DFT results

B3LYP-D4/C-PCM with 12 explicit outer waters run on [Cu(C2H4NO2)2(H2O)2] species in an aqueous medium, octahedral, doublet, ligand bound by 2 amine N and 2 carboxyl O; ligand, in any protonation state: glycinate finished: mean bond length from Cu to the ligand's carboxyl O = 2.010 Å, mean bond length from Cu to the ligand's amine N = 2.022 Å, mean bond length from Cu to water = 2.498 Å, number of hydrogen bonds donated to the outer waters = 8, number of hydrogen bonds accepted from the outer waters = 6